Calculated properties

polar orthorhombic ZrO₂ (space group 29) with cation-site Gd at 12.5% and compensating O vacancies on 3.12% of the O sublattice, -2% biaxial strain relative to the polar phase's (001) plane, lowest-energy orientation for this phase, one Zr₂₈Gd₄O₆₂ SQS cell by r2SCAN (remark: not checked against measurements; 4f levels left out) -> theoretical band gap (counting any defect levels) 4.0 eV
a bilayer of GaSe-type GaInTe2 (Te-In-Ga-Te from the bottom) on GaSe-type GaInTe2 (Te-Ga-In-Te from the bottom) in AbbA BccB stacking, sites lettered from the bottom, anions in capitals by optB86b-vdW (remark: not checked against measurements) -> theoretical band gap 0.9 eV
zinc blende ZnO with Ca on 16.7% of the cation sites, stress-free, one quasi-random Zn40Ca8O48 cell by HSE06 on r²SCAN+rVV10 geometries (remark: this method missed its lab check) -> theoretical band gap (counting any defect levels) 2.9 eV
(Zn, Ti)-codoped w-AlN with Zn on 8.33% and Ti on 8.33% of cation sites, (0001) film under -3% biaxial strain, one quasirandom Al₄₀Zn₄Ti₄N₄₈ supercell, lowest of the unconstrained polarization-reversal paths found, 48 f.u. reversed by HSE06 on r²SCAN+rVV10 geometries -> theoretical band gap (at the transition state) 2.7 eV
rutile TiO2 with 3 Ta for Ti and 1 Li for Ti in 16 formula units, lowest arrangement found, stress-free, space group Cm by HSE06 on r²SCAN+rVV10 geometries (remark: not checked against measurements; the rutile cell can't hold a distortion that may lower it) -> theoretical band gap 3.4 eV
vacancy-compensated Ce-doped ZnO in the layered hexagonal phase, kept flat, with 4.17% Ce and 4.17% vacancies per cation site, fully relaxed, single Zn₄₄Ce₂O₄₈ SQS by r²SCAN+rVV10 (remark: the same calculation in HSE06 missed its lab check) -> theoretical band gap (counting any defect levels) 1.4 eV
antipolar Pbca ZrO₂ co-doped with 12.5% V on the cation sublattice and 6.25% N on the anion sublattice, fully relaxed, single Zr₂₈V₄O₆₀N₄ SQS by HSE06 on r²SCAN+rVV10 geometries (remark: not checked against measurements) -> theoretical band gap (counting any defect levels) 3.6 eV
calcium and zirconium co-doped AlN, hexagonal BN-like polymorph with planarity enforced, 8.33% and 8.33% of cation sites respectively, epitaxially strained to the (0001) plane of the wurtzite phase at 0% biaxial strain, single Al₄₀Ca₄Zr₄N₄₈ SQS by HSE06 on r²SCAN+rVV10 geometries (remark: this method missed its lab check) -> theoretical band gap (counting any defect levels) 2.6 eV
HfO₂:Ce (Pca2₁, Ce on 12.5% of cation sites), (111)-oriented film at +2% epitaxial strain, biaxial, one Hf₂₈Ce₄O₆₄ special quasirandom structure, uniform switching through the Pbcm phase, oxygen ions passing through the cation planes by HSE06 on r²SCAN+rVV10 geometries -> theoretical band gap (at the transition state) 3.6 eV
antipolar Pbca-ZrO₂ with 6.25% of the host cations replaced by yttrium and 6.25% by vanadium, fully relaxed, single Zr₂₈Y₂V₂O₆₄ SQS by HSE06 on r²SCAN+rVV10 geometries (remark: not checked against measurements) -> theoretical band gap (counting any defect levels) 3.2 eV
Gd-doped tetragonal (P42/nmc) Hf₀.₇₅Zr₀.₂₅O₂ with Gd on 12.5% of cation sites and compensating vacancies on 3.12% of O sites, fully relaxed, single Hf₂₁Zr₇Gd₄O₆₂ SQS by HSE06 on r²SCAN+rVV10 geometries (remark: not checked against measurements; nearer to cubic than to tetragonal; 4f levels left out) -> theoretical band gap (counting any defect levels) 5.8 eV
bilayer of GaSe-type GaInSe2 (Se-Ga-In-Se from the bottom) in AbbA CbbC stacking, registry given bottom first, anions in caps by r²SCAN+rVV10 (remark: not checked against measurements) -> theoretical band gap 1.5 eV
6-layer WSe₂ film with stacking AbA BcB CaC BcB AbA BcB, lettered from the bottom, registry given bottom first, anions in caps by rev-vdW-DF2 with spin-orbit coupling (remark: not checked against measurements) -> theoretical band gap 0.9 eV
polar orthorhombic (Pca21) HfO2 with Y on 12.5% of the cation sites and W on 6.25% of the cation sites, stress-free, one quasi-random Hf26Y4W2O64 cell by HSE06 (remark: not checked against measurements) -> theoretical band gap (counting any defect levels) 3.9 eV
polar orthorhombic (Pca21) HfO2 with Sn on 6.25% of the cation sites, (111) film at +2% biaxial strain, one quasi-random Hf30Sn2O64 cell, lowest unconstrained path found for polarization reversal in 32 formula units by HSE06 on r²SCAN+rVV10 geometries -> theoretical band gap (at the transition state) 5.3 eV
polar orthorhombic (Pca21) Hf0.5Zr0.5O2 with N on 3.12% of the anion sites and compensating vacancies on 1.56% of the O sites, (111) film at 0% biaxial strain, one quasi-random Hf16Zr16O61N2 cell, uniform polarization reversal with oxygen crossing the cation planes, through Pbcm by HSE06 on r²SCAN+rVV10 geometries -> theoretical band gap (at the transition state) 4.1 eV
(110)-stacked superlattice of perovskite-structured SrTiO₃ and CaTiO₃, 1 and 3 cation planes in turn, stress-free, space group Pcc2 by DD-PBE0 on r²SCAN+rVV10 geometries (remark: not checked against measurements) -> theoretical band gap 3.9 eV
antipolar Pbca-Hf₀.₅Zr₀.₅O₂ with 6.25% of the host cations replaced by barium and 6.25% by tungsten, fully relaxed, single Hf₁₄Zr₁₄Ba₂W₂O₆₄ SQS by HSE06 on r²SCAN+rVV10 geometries (remark: not checked against measurements) -> theoretical band gap (counting any defect levels) 3.4 eV
(Li, V)-codoped w-AlN with Li on 8.33% and V on 8.33% of cation sites, fully relaxed, single Al₄₀Li₄V₄N₄₈ SQS by r2SCAN (remark: the same calculation in HSE06 missed its lab check; a structure has almost no gap, so the k-mesh may be too coarse) -> theoretical band gap (counting any defect levels) 0.0 eV
bilayer of GaSe-type Ga2SSe (Se-Ga-Ga-S from the bottom) on ZrS2 in AbC AccA stacking, registry given bottom first, anions in caps, strained to a shared lattice constant a by LDA (remark: not checked against measurements) -> theoretical band gap 0.5 eV
zb-AlN:Mg,W with Mg on 6.25% and W on 2.08% of cation sites, fully relaxed, single Al₄₄Mg₃WN₄₈ SQS by HSE06 on r²SCAN+rVV10 geometries (remark: this method missed its lab check) -> theoretical band gap (counting any defect levels) 3.2 eV
La-substituted wurtzite ZnO (cation-site fraction 12.5%) with compensating cation vacancies (cation-site fraction 6.25%), fully relaxed, single Zn₃₉La₆O₄₈ SQS by HSE06 on r²SCAN+rVV10 geometries (remark: this method missed its lab check) -> theoretical band gap (counting any defect levels) 2.9 eV
perovskite SrTiO₃ with 4 Sr replaced by Ca in a supercell of 8 formula units, single quasi-random structure, (111) layer under +2% equibiaxial strain, sp. gr. P1 by HSE06 on r²SCAN+rVV10 geometries (remark: not checked against measurements) -> theoretical band gap 3.6 eV
polar orthorhombic HfO₂ (space group 29) with cation-site Sc at 6.25% and compensating O vacancies on 1.56% of the O sublattice, +1% biaxial strain relative to the polar phase's (111) plane, lowest-energy orientation for this phase, one Hf₃₀Sc₂O₆₃ SQS cell by HSE06 on r²SCAN+rVV10 geometries (remark: not checked against measurements) -> theoretical band gap (counting any defect levels) 5.1 eV